## CrNi5Zn4 [P4/mmm, no. 123]
MACE-MPA-0 (machine-learned potential) results
lowest zone-center optical phonon frequency (negative if imaginary): 66.11 cm⁻¹